We ran a mean-field microkinetic model on rev-vdW-DF2 (worse than guessing on published processes) on thermal ALD of iridium films on Ir(111) from IrCl3, with H2O as the second reactant (doses: 10 Pa for 2 s then 100 Pa for 10 s, with 5 s purges) (remark: this model missed its lab check; whether it grows is reversed if a metal atom can join or leave the film with one halogen; no growth of Ir, with solid IrO2 favoured; that may be false, as this functional puts deposition too far uphill; not yet steady; growth may be false, as a reactant would probably just condense) and found that its net Ir deposition per ALD cycle at 200 °C is 0.026 atoms/nm².